Simulation summary

## InGaZnO<sub>4</sub> (amorphous, quench rate = 270 K/ps), O atom (bonded to 1 In, 1 Ga and 2 Zn at 1.95 to 2.23 Å), defect-free, quenched sample 4
DFT (r2SCAN) results
remark: such values missed their lab check; a learned potential made the glass
NQCC C_Q for ¹⁷O: 2.58 MHz
quadrupolar asymmetry: 0.12